DFT results

With PET-OMAD-S (machine-learned potential), we obtain for RbKHgSb (P-3m1) a shear modulus (Hill average) of 6.70 GPa, a Young's modulus (Hill average) of 17.51 GPa, an energy relative to the P-6m2 structure of -4.60 meV/atom, a Poisson's ratio (Hill average) of 0.308, a longitudinal speed of sound in a polycrystal of 2.172 km/s and a transverse speed of sound in a polycrystal of 1.145 km/s.
Calculations on intermetallic MoPt3Co2 (P-6m2, No. 187) with PET-OMat-S (machine-learned potential) (remark: without LO-TO splitting) yield a highest zone-center phonon of 237 cm⁻¹.
Calculations on intermetallic CaSc2Zn6 (P6/mmm, No. 191) with MACE-MPA-0 (machine-learned potential) yield a lowest optical phonon at the zone centre (negative if imaginary) of 84.10 cm⁻¹.
With WC+SOC, we obtain for intermetallic Mg6Rh2Pt (P-3m1, No. 164) (under biaxial strain of -2% in the (0001) plane) a density of states within about 0.2 eV of the Fermi level of 0.287 states/eV per atom.